r²SCAN run on Na2Pt3Sb (P63/mmc) finished: ρ_calc = 11.07 g/cc, formation energy with respect to competing phases = 27 meV/atom, density of states at the Fermi energy = 0.40 per eV per atom
r²SCAN run on monoclinic CdIr2Se4 (C2/m) finished: ρ_calc = 8.86 g/cc, formation energy with respect to competing phases = 121 meV/atom, crystal binding energy relative to isolated atoms = 4.00 eV atom⁻¹
r2SCAN+rVV10 run on trigonal KCd6ScTe8 (P-3m1) finished: ρ_calc = 5.41 g/cc, formation energy with respect to competing phases = 23 meV/atom, crystal binding energy relative to isolated atoms = 2.81 eV atom⁻¹
r²SCAN run on orthorhombic Si16BC14N (Pmm2) finished: ρ_calc = 3.20 g/cc, formation energy with respect to competing phases = 52 meV/atom, crystal binding energy relative to isolated atoms = 6.30 eV atom⁻¹
r²SCAN run on orthorhombic Ta5W4B2 (Cmmm) finished: ρ_calc = 17.05 g/cc, formation energy with respect to competing phases = 26 meV/atom, crystal binding energy relative to isolated atoms = 8.02 eV atom⁻¹, density of states at the Fermi energy = 0.43 per eV per atom
PBEsol run on hexagonal Mo2SiAs (P-6m2) finished: ρ_calc = 8.08 g/cc, formation energy with respect to competing phases = 88 meV/atom, density of states at the Fermi energy = 0.50 per eV per atom
PBEsol run on tetragonal La2Zn3Al5 (P4mm) finished: ρ_calc = 5.17 g/cc, formation energy with respect to competing phases = -6 meV/atom, density of states at the Fermi energy = 0.28 per eV per atom
r²SCAN run on CsTa3Te3 (P63/m) finished: ρ_calc = 7.80 g/cc, formation energy with respect to competing phases = 86 meV/atom, crystal binding energy relative to isolated atoms = 4.99 eV atom⁻¹, density of states at the Fermi energy = 0.13 per eV per atom